DFT results

Calculations on monoclinic Na₂BeCl₄ (Pc) with DFT-r2SCAN yield a magnetic moment of 0.00 μB/atom.